Calculated properties

TiFe6Al6 [Immm]
functional: r²SCAN
net moment: 0.92 μB/atom

magnesium indium sulfide Mg2In2S5 [P-3m1, No. 164]
functional: optB86b-vdW
net moment: 0.00 μB/atom

bismuth indium selenide Bi3InSe6 [R3m, No. 160]
functional: rev-vdW-DF2
net moment: 0.00 μB/atom

Ca-Cu-Sn compound Ca3Cu8Sn4 [P63mc, No. 186]
functional: r²SCAN
net moment: 0.00 μB/atom

titanium tungsten phosphide TiW3P4 [P-6m2, No. 187]
functional: r²SCAN
net moment: 0.00 μB/atom

Bi2ScSe4Cl [C2/m]
functional: r2SCAN+rVV10
net moment: 0.00 μB/atom

palladium vanadium oxide Pd4V2O9 [P-3c1, No. 165]
functional: r2SCAN+U
net moment: 0.00 μB/atom

ScZr2In [I4/mmm]
functional: GGA-PBEsol
net moment: 0.00 μB/atom

Ca2Rh3P [P4132]
functional: r²SCAN
net moment: 0.00 μB/atom

K2GeF6 [P63mc]
functional: r2SCAN+rVV10
net moment: 0.00 μB/atom

lithium tin trichloride (LiSnCl3) [R3c, No. 161]
functional: r²SCAN
net moment: 0.00 μB/atom

bismuth selenide Bi5Se8 [F-43m, No. 216]
functional: r2SCAN+rVV10
remark: the magnetic order is undecided
net moment: 0.06 μB/atom